Within RPBE on rescaled r2SCAN geometries, a free-standing 0.79 nm diameter [2-1-10] nanowire of VSi2 (P6222) (18 atoms per repeat, as V6Si12) (remark: partly reconstructed from the ideal cut; functionals differ widely on its moments) is found to have a largest atomic moment, m_max of 0.00 μ_B. Within rev-vdW-DF2, the conversion of adsorbed CH₃C(C)C(CH₃)O and adsorbed oxygen into adsorbed CH₃C(C)C(CH₂)O and adsorbed OH on Ru(0001) (remark: not checked against measurements) is found to have an energy of reaction with all species adsorbed separately of 0.48 eV.